HSE06 run on Ca2AsH in P4/nmm, (100) slab, 4.4 Å slab finished: theoretical min. direct gap = 2.639 eV
HSE06 run on barium tantalum oxide (Ba2Ta2O7) in C2/m, (110) slab, 12.4 Å slab finished: theoretical min. direct gap = 5.403 eV
PBEsol run on Cs2GeBr6 in Fm-3m finished: theoretical min. direct gap = 0.778 eV
LDA run on AlZnPS, (11-20)-cut slab, thickness t ≈ 13 Å (ordered-cell indices), N substitution at the outermost P sites finished: theoretical min. direct gap = 1.678 eV
HISS+SOC run on Zn3Mg2S4Se in Cm finished: theoretical min. direct gap = 3.682 eV, direction-averaged hole mass mh (harmonic mean) = 0.509 m₀
HSE06 run on calcium indium nitride (Ca3InN3) in Cmcm, (001) slab, 5.0 Å slab finished: theoretical min. direct gap = 1.313 eV
N12-SX run on silver indium telluride in Pna21 finished: theoretical min. direct gap = 1.002 eV [lab value: AgInTe2 (I-42d): smallest direct gap 1.12 eV (300 K, absorption)]
HSE06 run on francium lutetium selenide (FrLuSe2) in R-3m, (11-20) slab, 6.2 Å slab finished: theoretical min. direct gap = 2.258 eV